First-principles data

CoNi3O4 (Cmmm) by HSEsol => magnetic moment per atom 1.12 μB/atom
PdFe2 (Fmmm), with the lattice vectors of MnFe2 by DFT-PBEsol => magnetic moment per atom 1.65 μB/atom
Ta3Cr8Al (P3m1) by DFT-PBE => magnetic moment per atom 0.00 μB/atom
Mn2OS (P-6m2), external pressure of 10 GPa by rSCAN => magnetic moment per atom 1.45 μB/atom